Calculated properties

PBEsol gives Si: silicon with 2 Na and 1 H added, and 1 Si removed, in charge state −1, structure b91398 an energy difference ΔE with respect to the starting configuration of 0.11 eV.